DFT results

compound & system & functional & remark & E_seg, 6th → 2nd atomic layer (4-fold site), negative if favorable [eV] \\
\hline
bare GaAs(111)A(2×2) slab & neutral O atom on As's site, 1.66 nm² surface cell & RPBE//r²SCAN+rVV10 & r2SCAN+rVV10 missed its lab check; includes a rearrangement of the surface; its electronic state is in doubt & -0.16 \\